orthorhombic Na2BaAl4Si4O16 in Iba2 was studied in r²SCAN, where its quadrupole coupling size (Ba) equals 34.6 MHz and its highest NQR line (Ba) equals 17.4 MHz.
Within r2SCAN+rVV10, monoclinic Na2Tl3GaBr6 (sodium thallium gallium bromide) in C2/m is found to have a quadrupole coupling size (Ga) of 4.29 MHz and a highest NQR line (Ga) of 2.15 MHz.
tinaksite (K2NaCa2TiSi7O19(OH)) was studied in r²SCAN, where its quadrupole coupling size (Ti) equals 9.86 MHz, its highest NQR line (Ti) equals 2.08 MHz, its field gradient Vzz (H) equals 3.58 ×10²¹ V/m², its field gradient's asymmetry (H) equals 0.07, its quadrupole coupling size (H) equals 0.247 MHz and its highest NQR line (H) equals 0.190 MHz.
tetragonal ScTaFeRu intermetallic in P4mm was studied in r²SCAN, where its quadrupole coupling size (Ta) equals 320 MHz, its highest NQR line (Ta) equals 68.6 MHz, its field gradient Vzz (Fe) equals 0.13 ×10²¹ V/m², its field gradient's asymmetry (Fe) equals 0.00, its field gradient Vzz (Ru) equals 1.35 ×10²¹ V/m² and its field gradient's asymmetry (Ru) equals 0.00.